Simulation summary

When rhombohedral Rb3Y3NpSe8 in R-3m is calculated with r2SCAN+rVV10, the absolute local spin moment on Np including SOC is 2.90 μB. When triclinic Tl2MnScO6 in P1 is calculated with DFT (r2SCAN), the absolute local spin moment on Mn including SOC is 3.22 μB. When monoclinic Pu2Cl3F2 in C2/m is calculated with r2SCAN+U, the absolute local spin moment on Pu including SOC is 4.65 μB and the net μ_spin (SOC) is 10.72 μB per formula unit. When monoclinic PbFe(TeO3)2 in C2/c is calculated with r2SCAN+U+rVV10, the absolute local spin moment on Fe including SOC is 3.32 μB and the net μ_spin (SOC) is 4.00 μB per formula unit. We ran r2SCAN+rVV10 on rhombohedral Rb3BiPu3S8 in R-3m and found that its absolute local spin moment on Pu including SOC is 4.32 μB and its net μ_spin (SOC) is 13.55 μB per formula unit. When orthorhombic LiNpSb2O8 in Cmmm is calculated with DFT (r2SCAN), the absolute local spin moment on Np including SOC is 1.67 μB and the net μ_spin (SOC) is 1.90 μB per formula unit. When hexagonal HfTi6Sn6 in P6/mmm is calculated with DFT (r2SCAN), the absolute local spin moment on Ti including SOC is 0.71 μB. When Ba2AuF6 in Cmce is calculated with DFT (r2SCAN), the absolute local spin moment on Au including SOC is 0.56 μB and the net μ_spin (SOC) is 0.98 μB per formula unit.